compound  case  functional  remark  activation energy from the adsorbed reactant [eV]
the reaction CF3C(O)CC(CF)O* → CF3C(O)CCO* + CF* on Rh(100)  -  rev-vdW-DF2  this method missed its lab check  0.87
MoCl4(ads) → MoCl3(ads) + Cl(ads) on Mo(321) at an O precoverage of 10.8 nm⁻²  1.11 nm² of surface per periodic cell  RPBE//rev-vdW-DF2  the layer rearranges into a higher form than its reference, and a lower one may exist; it may split as it lands  0.37
reaction Ru(CH2CHCH2)2(cod)* → Ru(CH2CHCH2)(cod)* + CH2CHCH2* on Ru(0001) precovered with 10.1 H per nm²  1.59 nm² cell, cod: 1,5-cyclooctadiene  r²SCAN+rVV10//rev-vdW-DF2  the same calculation in rev-vdW-DF2 missed its lab check on clean surfaces' barriers; the search may have missed a lower arrangement of the layer  0.70
Ir(100): cyclo[CCCH2CH2CHCHCH2CH2]* → cyclo[CCCH2CH2CCHCH2CH2]* + H*  -  RPBE//rev-vdW-DF2  -  0.26